Crystal	System	Functional	Remark	C_Q(¹⁷O) [MHz]	Quadrupole asymmetry parameter η
a-InGaZnO₄ at a low density of 5.53 g/cm³	O atom (bonded to 1 In, 2 Ga and 1 Zn; 3.08 Å from the defect) at an O vacancy holding one H (charge +1; as H on metal; the missing O was bonded to 2 In, 1 Ga and 1 Zn; nearest metals Ga at 1.8 Å, In at 2.2 Å, In at 2.6 Å, Zn at 3.6 Å and Zn at 3.7 Å)	r²SCAN	such values missed their lab check; a learned potential made the glass; includes a lasting rearrangement of the glass	-3.17	0.78